First-principles data

When an H atom (neighbours Ga at 1.63 Å (which has 3 O), In at 1.89 Å (4 O); nearest O at 2.72 and 2.76 Å) at an O vacancy holding one H (charge 0; as H on metal; the missing O was bonded to 2 In and 1 Ga; nearest metals Ga at 1.7 Å, In at 1.9 Å, Ga at 3.3 Å, In at 3.4 Å and Zn at 3.7 Å) in a-InGaZnO₄ (low density, 4.75 g/cc) is calculated with HSE06 on r2SCAN geometries (remark: not checked against measurements; a learned potential made the glass; this form is never the stable one in HSE06), the isotropic ¹H hyperfine coupling is 6.8 MHz, the principal ¹H hyperfine value (smallest in size) is 5.8 MHz, the principal ¹H hyperfine value (middle in size) is 6.3 MHz and the principal ¹H hyperfine value (largest in size) is 8.2 MHz.